First-principles data

We ran r2SCAN+rVV10 on a surface Zr atom (bonded to 6 O, and to F of the adsorbate; 1.1 Å below the adsorbate-free surface's top heavy atom) beside intact adsorbed CHF3 on clean m-ZrO2(-111) (coverage 0.75 per nm²) and found that its shortest Zr–O bond length is 2.03 Å, its longest Zr–O bond length is 2.26 Å and its r(Zr_surf–F_ads) is 2.54 Å.